NbFe<sub>2</sub>In (No. 225), under biaxial strain of +1% in the (110) plane by DFT-HSE06 -> lowest optical phonon frequency at Γ (imaginary shown as negative) 179.9 1/cm
B2 TiCo, +4.5% [001]/[110] shear strain by DFT-PBEsol -> lowest optical phonon frequency at Γ (imaginary shown as negative) 226.3 1/cm
ZrRuNiZn (No. 47) by optPBE-vdW -> lowest optical phonon frequency at Γ (imaginary shown as negative) 129.1 1/cm
SrPtCuZn (No. 160) by DFT-PBEsol -> lowest optical phonon frequency at Γ (imaginary shown as negative) 69.84 1/cm
RbMgH<sub>2</sub>F (No. 123) by CAM-B3LYP -> lowest optical phonon frequency at Γ (imaginary shown as negative) 162.1 1/cm
SrCaRh4Sn4 (Cmmm), +1.5% uniaxial strain along [001] by DFT-PBEsol -> lowest optical phonon frequency at Γ (imaginary shown as negative) 50.79 1/cm
WAlO<sub>4</sub> (No. 65) by HSE03 -> lowest optical phonon frequency at Γ (imaginary shown as negative) 168.2 1/cm
YRu<sub>2</sub>Cu<sub>2</sub>C (No. 123) by DFT-PBEsol -> lowest optical phonon frequency at Γ (imaginary shown as negative) 78.27 1/cm
Cs<sub>2</sub>CoS<sub>2</sub>F (No. 164), uniaxial [0001] strain of +1.5% by DFT-PBEsol -> lowest optical phonon frequency at Γ (imaginary shown as negative) 47.47 1/cm
AgCdVSO<sub>3</sub> (No. 1), with the lattice vectors of AgZnVSO<sub>3</sub> by MACE-MPA-0 (machine-learned potential) -> lowest optical phonon frequency at Γ (imaginary shown as negative) 39.67 1/cm
β-NaFeO2-type zinc germanium dinitride, uniaxial [100] strain of +2% by DFT-PBEsol -> lowest optical phonon frequency at Γ (imaginary shown as negative) 125.5 1/cm, ⟨ε<sub>∞</sub>⟩ 6.125, isotropically averaged refractive index n(λ → ∞) 2.475; vs experiment: ZnGeN2 (Pna21): refractive index 2.46 (film, at 632.8 nm, along c, ellipsometry)
Mg<sub>6</sub>Tl<sub>2</sub>N (No. 225) by DFT-r2SCAN -> lowest optical phonon frequency at Γ (imaginary shown as negative) 64.85 1/cm
NbCu<sub>2</sub>Al (No. 194) by DFT-PBEsol -> lowest optical phonon frequency at Γ (imaginary shown as negative) 124.3 1/cm, ab-plane electron-phonon resistivity at 300 K 40.08 μΩ·cm, c-axis resistivity due to electron-phonon scattering at 300 K 18.04 μΩ·cm, electron-phonon coupling parameter 0.128, electron mean free path λ (300 K) 11.93 nm
BaSrCa<sub>2</sub>As<sub>2</sub>O (No. 107) by DFT-r2SCAN -> lowest optical phonon frequency at Γ (imaginary shown as negative) 75.81 1/cm
ScAs<sub>3</sub>Se<sub>4</sub>Te<sub>2</sub> (No. 8) by rVV10 -> lowest optical phonon frequency at Γ (imaginary shown as negative) 39.46 1/cm
Ru<sub>2</sub>GeAl (No. 123) by DFT-PBEsol -> lowest optical phonon frequency at Γ (imaginary shown as negative) 105.6 1/cm
WPt2 (Immm), at 12 GPa by DFT-HSE06 -> lowest optical phonon frequency at Γ (imaginary shown as negative) 122.6 1/cm
potassium trithioantimonate(III) (No. 160) by SevenNet-0 (machine-learned potential) -> lowest optical phonon frequency at Γ (imaginary shown as negative) 49.28 1/cm
BaCdSe2O6 (R-3), on the lattice of BaSrSe2O6 by DFT-PBEsol -> lowest optical phonon frequency at Γ (imaginary shown as negative) 41.02 1/cm
VMoAs<sub>2</sub> (No. 164) by DFT-HSE06 -> lowest optical phonon frequency at Γ (imaginary shown as negative) 201.2 1/cm
Ge<sub>3</sub>Si<sub>2</sub>C (No. 119) by PET-OMAD-S (machine-learned potential) -> lowest optical phonon frequency at Γ (imaginary shown as negative) 90.27 1/cm
C2H3AgClN (P21/m), at 3 GPa by rVV10 -> lowest optical phonon frequency at Γ (imaginary shown as negative) 34.09 1/cm
Mg<sub>5</sub>PdSn (No. 123) by DFT-PBEsol -> lowest optical phonon frequency at Γ (imaginary shown as negative) 97.46 1/cm
TaNb<sub>2</sub>Mo<sub>3</sub> (No. 38) by PET-MAD-S 1.6 (machine-learned potential) -> lowest optical phonon frequency at Γ (imaginary shown as negative) 103.7 1/cm